First-principles data

| crystal | symmetry | system | functional | remark | ΔE_sub [eV] |
|---|---|---|---|---|---|
| MgSc6SnN8 | P-42m | N-site C (C_N) (next to 1 Mg and 3 Sc), 1/16 substitution | DFT (PBEsol) | - | 4.65 |
| Ru5Al6 | C2/m | Al-site Ni (Ni_Al) (13-fold site), 1/18 substitution | DFT (r2SCAN) | - | 2.05 |
| TaRu5Al4 | P4/mmm | Ru-site Cu (Cu_Ru) (next to 4 Al, 6 Ru and 4 Ta), 1/20 substitution | DFT (PBEsol) | - | 1.07 |
| Sr2CaPt4Ga3 | C222 | Pt-site Ni (Ni_Pt) (site 3 of 3), 1/12 substitution | PET-OMat-S (machine-learned potential) | - | 1.62 |
| V6AlSn | Pm-3 | Al-site Ga (Ga_Al), 1/4 substitution | PET-OMat-S (machine-learned potential) | - | -0.07 |
| cubic niobium stannide | - | Nb-site Mo (Mo_Nb), 1/24 substitution | DFT (PBEsol) | - | 0.08 |
| Nb3Mo3CN5 | P3m1 | B substituting for C, 1 in 4 | MACE-MPA-0 (machine-learned potential) | - | -0.46 |
| orthorhombic CZSiS | - | Zn-site Pb (Pb_Zn), 1/4 substitution | DFT (PBEsol) | - | 1.36 |
| ordered HfS1.2Se0.8 | C2/m | Se-site Sb (Sb_Se) (site 1 of 2), 1/12 substitution | rVV10 | - | 2.58 |
| TiSn2S2Se4 | P-3m1 | Ti-site Zr (Zr_Ti), 1/4 substitution | rMS-RPBEl | doubtful: it includes the strain energy of another functional's geometry | -0.82 |
| Cu2InAlSe4 | I-42m | In-site Tl (Tl_In), 1/4 substitution | vdW-DF-cx | doubtful: it includes the strain energy of another functional's geometry | 0.86 |
| ScIn4GaN6 | P3 | In-site Al (Al_In) (site 1 of 2), 1/12 substitution | vdW-DF2 | doubtful: it includes the strain energy of another functional's geometry | -3.41 |